Q: What does r²SCAN give for InNiTb (space group P-62m, no. 189)?
A: The mean Bader basin volume (Tb) is 17.6 Å³, the mean Bader basin volume (Ni) is 19.4 Å³ and the mean Bader basin volume (In) is 23.0 Å³.

Q: What does r²SCAN+U give for CrO$_6$ScSr$_2$ (space group C2/m, no. 12)?
A: The mean Bader basin volume (Sr) is 15.6 Å³, the mean Bader basin volume (Sc) is 7.9 Å³, the mean Bader basin volume (Cr) is 6.1 Å³ and the mean Bader basin volume (O) is 12.5 Å³.

Q: What does r²SCAN give for MoRhTa$_4$ (space group P4/mmm, no. 123)?
A: The mean Bader basin volume (Ta) is 16.1 Å³, the mean Bader basin volume (Mo) is 17.5 Å³ and the mean Bader basin volume (Rh) is 18.9 Å³.

Task: estimate the r²SCAN+U result for CrF$_6$In$_3$ (space group R-3, no. 148).
Answer: mean Bader basin volume (In) 24.7 Å³, mean Bader basin volume (Cr) 7.5 Å³ and mean Bader basin volume (F) 13.8 Å³

Task: estimate the r²SCAN result for AsGaRh$_4$ (space group Pmc2$_1$, no. 26).
Answer: mean Bader basin volume (Rh) 15.0 Å³, mean Bader basin volume (Ga) 10.8 Å³ and mean Bader basin volume (As) 12.9 Å³

Q: What does r²SCAN+rVV10 give for Fr$_2$I$_6$RbSc (space group Fm-3m, no. 225)?
A: The mean Bader basin volume (Fr) is 51.9 Å³, the mean Bader basin volume (Rb) is 26.2 Å³, the mean Bader basin volume (Sc) is 11.2 Å³ and the mean Bader basin volume (I) is 56.5 Å³.

Task: estimate the r²SCAN result for CoCrIr$_2$ (space group Amm2, no. 38).
Answer: mean Bader basin volume (Cr) 9.2 Å³, mean Bader basin volume (Co) 10.7 Å³ and mean Bader basin volume (Ir) 16.3 Å³

Task: estimate the r²SCAN+rVV10 result for C$_2$H$_6$AlBr$_3$Te (space group Pbcm, no. 57).
Answer: mean Bader basin volume (Al) 5.9 Å³, mean Bader basin volume (C) 12.2 Å³, mean Bader basin volume (H) 6.3 Å³, mean Bader basin volume (Te) 34.9 Å³ and mean Bader basin volume (Br) 40.6 Å³

Q: What does r²SCAN give for Hf$_3$O$_8$Ti (space group P-1, no. 2)?
A: The mean Bader basin volume (Hf) is 9.7 Å³, the mean Bader basin volume (Ti) is 7.2 Å³ and the mean Bader basin volume (O) is 12.1 Å³.

Q: What does r²SCAN give for ErScO2Te (space group P21/m)?
A: The mean Bader basin volume (Er) is 14.0 Å³, the mean Bader basin volume (Sc) is 9.9 Å³, the mean Bader basin volume (O) is 13.3 Å³ and the mean Bader basin volume (Te) is 41.3 Å³.

Q: What does r²SCAN give for MgPtSm (space group P-62m, no. 189)?
A: The mean Bader basin volume (Sm) is 19.8 Å³, the mean Bader basin volume (Mg) is 7.3 Å³ and the mean Bader basin volume (Pt) is 38.7 Å³.

Task: estimate the r²SCAN result for FeNi$_9$V$_2$ (space group P4/mmm, no. 123).
Answer: mean Bader basin volume (V) 9.1 Å³, mean Bader basin volume (Fe) 10.2 Å³ and mean Bader basin volume (Ni) 11.4 Å³